DFT results

r2SCAN run on CeRh3B in Pm-3m, no. 221 finished: volume scaling exponent of the magnetic moment = 6.52, hydrostatic bulk modulus = 195 GPa
r2SCAN run on Heusler DyCu2In finished: ε2 at 3 eV excluding the intraband (Drude) term = 13, ε2 at 5 eV excluding the intraband (Drude) term = 9.3